Calculated properties

* LiNi₂Si (Fm3̄m): r2SCAN meta-GGA density of states within about 0.2 eV of the Fermi energy 0.569 states/eV per atom, average Fermi velocity 5.150 10⁵ m/s
* Ti₂IrRhNi₂Al₂ (P4̄m2): r2SCAN+rVV10 density of states within about 0.4 eV of the Fermi energy 0.753 states/eV per atom
* W₂Ga₂Al₇ (C2/m): DFT (PBEsol) theoretical energy gap 0.0 eV
* SnSi3 (Pm), Sb substituting for Sn (site 3 of 3), 1 in 6: PET-MAD-S 1.6 (machine-learned potential) ΔE_sub 0.0 eV
* CaYIr₂Ga (C2), neutral Ca-on-Y antisite (Ca_Y), 35-atom cell, chemical potentials of the pure elements: optPBE-vdW (remark: doubtful: it includes the strain energy of another functional's geometry) ΔE_f 0.6 eV
* CmCl₃(0001) slab (P6₃/m), 8.2 Å slab: HISS theoretical energy gap 6.2 eV
* Sc₆Zr₂O (C2/m): DFT (PBEsol) Debye temperature from elastic constants 318.0 K
* W₃MoSi₈ (Cmmm), Ge incorporated on the Si sublattice (Ge_Si) (next to 1 Mo, 5 Si and 4 W), 12.5% Ge doping: DFT (PBEsol) density of states within about 0.4 eV of the Fermi energy 0.145 states/eV per atom
* GaAl₅ (P6̄m2), Cu incorporated on the Ga sublattice (Cu_Ga), site fraction 1/4: PBEsol+D3(BJ) (remark: doubtful) density of states within about 0.4 eV of the Fermi energy 0.362 states/eV per atom
* Zr6SnBi2 (P-62m), (10-10) surface, 20.0 Å film: HSE06 hybrid DFT density of states within about 0.2 eV of the Fermi energy 0.506 states/eV per atom
* LaRhSi (P2₁3), Ga incorporated on the Si sublattice (Ga_Si), site fraction 1/8: MACE-MPA-0 (machine-learned potential) ΔE_sub 0.7 eV
* Au₄Ag₃Cd₂ (C2/m): DFT (PBEsol) formation enthalpy -0.1 eV/atom
* Pt₂Te(0001) slab (P6₃/mmc), 8.7 Å slab: DFT (PBEsol) density of states within about 0.2 eV of the Fermi energy 0.509 states/eV per atom
* Ti₅MoZn₄ (P4/mmm): SevenNet-l3i5 (machine-learned potential) stiffness matrix element C44 50.24 GPa, Voigt-Reuss-Hill Poisson ratio ν_VRH 0.386, isotropic aggregate V_P 4.973 km/s, transverse acoustic velocity v_T in polycrystalline form 2.145 km/s, Debye temperature from elastic constants 287.9 K
* MnGe₂ (I4/mcm): HSE06 hybrid DFT (remark: doubtful: it includes the strain energy of another functional's geometry) formation enthalpy 0.2 eV/atom
* SnGe4S4Te (R3m), (11-20) surface, 7.8 Å film: DFT (PBEsol) mean nearest-neighbour distance 2.493 Å, film thickness t from the outermost nuclear positions 6.505 Å, shortest nearest-neighbor distance 2.394 Å